Hf1 O8 Zr3 (space group P1, #1) was studied in PBEsol, where its electron effective mass m* equals 2.35 m0.